According to one-shot HSE06 on r2SCAN+rVV10 orbitals and geometries, a free-standing (100) film of 6 cation layers cut from antipolar orthorhombic (Pbca) Hf0.5Zr0.5O2 (indexed on a 10.0 × 5.2 × 5.1 Å cell, Hf and Zr in alternate planes, with 1 HCl taken up on each face per 27 Å² cell) (remark: not checked against measurements; the bare film is only metastable; sensitive to the arrangement of H) has an ionisation potential shift relative to the clean slab (measured from the bulk valence band maximum, averaged over the two faces) of 0.53 eV.

According to HSE06 on r2SCAN+rVV10 geometries, an M-phase (P21/c) ZrO₂ (111) film with 3 layers of metal ions and vacuum on both sides (F substituted for O at 2 F per O, 4 O replaced per 49 Å² on each face) (remark: not checked against measurements) has an ionisation potential shift relative to the clean slab (measured from the bulk valence band maximum, averaged over the two faces) of 2.81 eV.

According to r2SCAN+rVV10, a cubic GaN (110) slab model (rock salt, Fm-3m, 10 cation layers, no substrate) (double-sided adsorption, 3 H₂O per side per (2×2) cell of 50 Å²) (remark: not checked against measurements; the film's outer layers changed phase; the bare film is only metastable; sensitive to the arrangement of H) has an ionisation potential shift relative to the clean slab (measured from the bulk valence band maximum, averaged over the two faces) of -1.46 eV.

According to r2SCAN+rVV10, a vacuum-separated HfO₂ (101) slab containing 8 cation planes and constructed from the non-centrosymmetric orthorhombic structure (space group Pca2_1) (polar axis along c, 1 NH₃ adsorbed on each surface per 36 Å² cell) (remark: not checked against measurements; the bare film is only metastable; it may have no barrier to the lower form; sensitive to the arrangement of H; only metastable) has an ionisation potential shift relative to the clean slab (measured from the bulk valence band maximum, averaged over the two faces) of -0.22 eV.